When wet-etch cleavage of the Hf–O bond of Hf(OH)3–OTi(OH)3 (doped/mixed HfO2 cluster model) by HF(aq) with H3O⁺(aq) (with 3 extra waters treated explicitly, 1 mol L⁻¹ preassembled etchant, metal first coordinates the incoming group) is calculated with LC-ωPBE-D3(BJ)/SMD//B3LYP-D4 (remark: this method missed its lab check; includes the metal's uptake of water; the metal may hold too few waters; forms with a further bridge, which can be much lower, were left out), the ΔG‡(TS1) vs. separated reactants (Hf–F formation, 25 °C) is -59.4 kJ/mol, the free-energy difference at 25 °C (first intermediate, with the bond intact and a non-water entering group attached to the metal, minus separated reactants) is -141.8 kJ/mol, the G(INT2) − G(separated reactants) at 25 °C (bond intact, new non-aqua ligand on the metal) is -124.7 kJ/mol and the TS3 free energy vs. free reactants (Hf-O bond rupture, 25 °C) is -68.7 kJ/mol.

We ran HSE06 ΔSCF on r²SCAN+rVV10 geometries on an O atom (bonded to Mo) of intact adsorbed MoO2Cl2 on clean bixbyite In2O3(111) surface (adsorbate coverage of 0.56 per nm²) (remark: not checked against measurements; at best metastable, as a reacted form is lower; less sure, as electrons probably drifted into a level that the hole pulls down) and found that its O 1s binding energy shift relative to O bonded to Mo in gas-phase MoO2Cl2 is -1.71 eV.

When the oxygen-vacancy–fluorine complex near the interface of a-Al2O3-capped β-Ga2O3(-201) (0.7 Å from interface 2 on the amorphous Al2O3 side) is calculated with HSE (remark: one site in one model; shallow levels aren't counted), the stable charge across the gap of β-Ga2O3 is 1 e.

We ran r²SCAN on HSE06 geometries on the vacancy–nitrogen complex (VP–NP) in zinc-blende indium phosphide (charge 0, spin 1/2, about C1 symmetry, nucleus: P with 4 In at 2.54 to 2.63 Å, 6.3 Å from the atom with the most spin) (remark: this charge is never the stable one) and found that its N↑ − N↓ in the atom's Voronoi cell is 0.011 electrons.

When single Sn atom on free-standing ML 1H-WS2 with a pair of nearest-neighbour vacant S columns (at its adsorption site) is calculated with r²SCAN+rVV10, the distance of closest approach between Sn and S atoms is 2.85 Å.

We ran r²SCAN on an In atom (with a share of the trapped electrons; neighbours O at 2.10, 2.15, 2.22 and 2.37 Å; nearest metal Zn at 2.77 Å; 1.71 Å from the defect) at an O vacancy (charge 0; the missing O was bonded to 2 In, 1 Ga and 1 Zn; nearest metals In at 1.7 Å, Zn at 1.9 Å, Ga at 2.1 Å, In at 2.7 Å and Zn at 3.7 Å) in amorphous mixed oxide of indium, gallium and zinc in the atomic proportions 2:1:3 (remark: not checked against measurements; a learned potential made the glass; with the core hole its sign may differ) and found that its In 1s binding energy shift without final-state effects, relative to the In average in the defect-free film is 0.20 eV and its initial-state In 1s core-level binding energy shift relative to the same atom in the defect-free structure is 0.20 eV.

When yttrium at the zirconium position (YZr) in zirconium silicate (ZrSiO4) (I4_1/amd, no. 141) (charge +1, spin 1, about C1 symmetry, nucleus: O with 1 Si at 1.67 Å, 1 Zr at 2.20 Å and 1 Y at 2.61 Å, with the most spin) is calculated with PBEsol on HSE06 geometries, the isotropic hyperfine parameter a for ¹⁷O is -10.7 MHz, the ¹⁷O anisotropic hfi parameter (A∥ − a)/2 is -25.4 MHz, the ¹⁷O quadrupole coupling constant is -4.38 MHz and the N↑ − N↓ in the atom's Voronoi cell is 0.336 electrons.

When a bilayer of GaSe-type GaInS2 (S-In-Ga-S from the bottom) on SnSe2 in AbC CbbC stacking (sites lettered from the bottom, anions in capitals, strained to a common lattice) is calculated with HSE06-D3(BJ) on r²SCAN+rVV10 geometries (remark: not checked against measurements), the electrostatic potential difference (vacuum above minus vacuum below) is 367.4 mV.

When α-PbO2-type TiO2 with 1 Zn for Ti and 2 F for O in 16 formula units (lowest arrangement found, stress-free, space group C2) is calculated with HSE06 on r²SCAN+rVV10 geometries (remark: not checked against measurements; the α-PbO2-type cell's phonons weren't tested), the calculated band gap is 4.27 eV.

We ran HSE06 ΔSCF on r²SCAN+rVV10 geometries on a surface O atom (bonded to 2 Al, and to Si of the adsorbate; level with the adsorbate-free surface's top heavy atom; one of 3 alike) beside the adsorbed product of the step O-H* + (O)2SiHCl* → (O)3SiH* + HCl (earlier: SiHCl3 binds at O-H and loses Cl as HCl, then the grafted group loses Cl as HCl to another O-H) on hydroxylated α-Al2O3 (0001) facet with bridge-bonded OH at a surface concentration of 15.3/nm² (adsorbate coverage of 0.73 per nm²) (remark: its lab check passed, but had no case like this; the product may have lower forms) and found that its BE(O 1s) relative to E_vac of the surface prior to adsorption (single-line experimental calibration) is 534.87 eV and its O 1s core-level shift with respect to the substrate line is 0.72 eV.

We ran r²SCAN+rVV10//rev-vdW-DF2 on the reaction Mo((CH3)3CN)2(N(CH3)2)2(g) + 12 HCOOH(g) → Mo(s) + 2 CH3C(CH2)CH3(g) + 8 CO2(g) + 8 CO(g) + 13 H2(g) + 4 NH3(g) (remark: this method missed its lab check, putting depositions too far uphill) and found that its electronic energy of reaction is 11.52 eV, its Gibbs reaction energy at 200 °C, all gases at 1 bar each is -5.48 eV, its Gibbs reaction energy at 300 °C, all gases at 1 bar each is -8.36 eV and its Gibbs reaction energy at 400 °C, all gases at 1 bar each is -11.27 eV.

When an extra O atom in amorphous Ta36Si14N50 (mean over cells, most stable site half filled in equilibrium with ideal triplet O2 gas) is calculated with PBEsol on rescaled r²SCAN geometries (remark: not checked against measurements; a most stable site has a host atom moved to another place, and a lower one may have been missed; a cell of the glass isn't fully settled; a learned potential made the glass), the base-10 logarithm of the gas pressure in bar at 25 °C is -131.1, the base-10 logarithm of the gas pressure in bar at 100 °C is -102.8 and the base-10 logarithm of the gas pressure in bar at 400 °C is -52.8.